First-principles data

HSE06 gives the Ag-Sn compound Ag5Sn2 in No. 123 a softest optical mode frequency at q = 0 (negative if unstable) of 61.27 1/cm.
PBEsol predicts that Pb4Ga4GeS12 in No. 114 (+3.6% biaxial strain in (001), no Poisson relaxation) has a softest optical mode frequency at q = 0 (negative if unstable) of 22.33 1/cm.
MACE-MPA-0 (machine-learned potential) predicts that the Sr-Eu-Ga compound SrEuGa8 in No. 12 has a softest optical mode frequency at q = 0 (negative if unstable) of 27.06 1/cm.
EAM (force field) predicts that Ti5Co6Cu in Immm (remark: doubtful: it relaxed to a cell whose proportions differ from the given one's by over 8%) has a softest optical mode frequency at q = 0 (negative if unstable) of 100.0 1/cm.
PET-OMat-S (machine-learned potential) predicts that Cd7SSe5Te in No. 160 has a softest optical mode frequency at q = 0 (negative if unstable) of -39.35 1/cm.
SevenNet-0 (machine-learned potential) predicts that the Ni-Mo compound Ni2Mo in No. 194 has a softest optical mode frequency at q = 0 (negative if unstable) of 59.23 1/cm.
r²SCAN+D3(BJ) predicts that C16H12N2O8PtS4 in P-1 (at 2 GPa) has a softest optical mode frequency at q = 0 (negative if unstable) of 64.22 1/cm.
MACE-MPA-0 (machine-learned potential) predicts that the copper yttrium manganese selenide Cu2YMnSe4 in No. 121 has a softest optical mode frequency at q = 0 (negative if unstable) of 38.35 1/cm.
PET-MAD-S 1.6 (machine-learned potential) gives Zn4Te2SSe in No. 8 a softest optical mode frequency at q = 0 (negative if unstable) of 48.44 1/cm.
SevenNet-l3i5 (machine-learned potential) gives the Hf-Fe-Pt compound Hf4Fe3Pt in No. 47 a softest optical mode frequency at q = 0 (negative if unstable) of 46.12 1/cm.
PBEsol predicts that K2SI3Br3 in No. 42 has a softest optical mode frequency at q = 0 (negative if unstable) of -30.77 1/cm.
SevenNet-l3i5 (machine-learned potential) predicts that the titanium iron nitride TiFeN in No. 129 has a softest optical mode frequency at q = 0 (negative if unstable) of 148.9 1/cm.
HSE06+D3(BJ) gives C8H12O4 in No. 2 (P = 8 GPa) a softest optical mode frequency at q = 0 (negative if unstable) of 102.4 1/cm.
LDA gives HgCd2S2Se in No. 156 a softest optical mode frequency at q = 0 (negative if unstable) of 25.02 1/cm.
rVV10 gives C20H10N2 in No. 2 a softest optical mode frequency at q = 0 (negative if unstable) of 37.58 1/cm.
SevenNet-l3i5 (machine-learned potential) gives MnPbSb2O8 in No. 65 a softest optical mode frequency at q = 0 (negative if unstable) of 92.75 1/cm.
PET-OMat-S (machine-learned potential) gives a two-dimensional crystal of TaSSe (uniaxial Δa/a0 = +3%, with a the shortest lattice vector) a softest optical mode frequency at q = 0 (negative if unstable) of 154.5 1/cm.
PBEsol gives the Rh-Ni-Cu-Al compound Rh2NiCuAl4 in No. 38 a softest optical mode frequency at q = 0 (negative if unstable) of 93.97 1/cm.
PBEsol gives the strontium iron copper phosphide Sr2FeCuP2 in No. 187 (remark: not the ground state) a softest optical mode frequency at q = 0 (negative if unstable) of 88.45 1/cm.
r²SCAN+D3(BJ) gives CBr4N2S3 in No. 33 (P = 1 GPa) a softest optical mode frequency at q = 0 (negative if unstable) of 34.15 1/cm.
SevenNet-0 (machine-learned potential) predicts that the Pt-Ag-Ir compound PtAgIr6 in No. 123 has a softest optical mode frequency at q = 0 (negative if unstable) of 14.92 1/cm.
PET-OMAD-S (machine-learned potential) gives BaGa6 in Cmcm a softest optical mode frequency at q = 0 (negative if unstable) of 20.79 1/cm.
PBEsol gives NbTa2Fe3 in P4/mmm a softest optical mode frequency at q = 0 (negative if unstable) of 75.46 1/cm.
PET-OMat-S (machine-learned potential) predicts that the Y-Pd-Mn-Ga compound Y2PdMn3Ga4 in No. 115 has a softest optical mode frequency at q = 0 (negative if unstable) of 63.04 1/cm.
PBEsol predicts that the Pt-Co-Ga compound PtCoGa in No. 12 has a softest optical mode frequency at q = 0 (negative if unstable) of 62.41 1/cm.
PET-OMat-S (machine-learned potential) predicts that the Ag-Pd compound Ag7Pd2 in No. 139 has a softest optical mode frequency at q = 0 (negative if unstable) of 35.95 1/cm.
r2SCAN gives NbPSe in No. 129 a softest optical mode frequency at q = 0 (negative if unstable) of 64.30 1/cm.
MACE-MPA-0 (machine-learned potential) gives the Nb-V-Mo compound Nb2V3Mo2 in No. 166 a softest optical mode frequency at q = 0 (negative if unstable) of 152.2 1/cm.
PBEsol predicts that the Ti-Co-Ag compound Ti3Co4Ag in No. 166 has a softest optical mode frequency at q = 0 (negative if unstable) of 121.4 1/cm.
MACE-MPA-0+D3(BJ) (machine-learned potential) gives Si6H12N3OP in No. 160 (remark: doubtful: it relaxed to a cell whose proportions differ from the given one's by over 8%) a softest optical mode frequency at q = 0 (negative if unstable) of 67.22 1/cm.
PET-OMat-S (machine-learned potential) gives LaNiRuSn2 in P4/nmm a softest optical mode frequency at q = 0 (negative if unstable) of 48.16 1/cm.
PBEsol predicts that the Li-Au compound LiAu4 in No. 71 has a softest optical mode frequency at q = 0 (negative if unstable) of 34.88 1/cm.